## In3AsN2 (space group Cmc21)
PBEsol+D3(BJ) results
remark: doubtful: it includes the strain energy of another functional's geometry
energy of mixing from InN and InAs in the P63mc structure: 58.82 meV/atom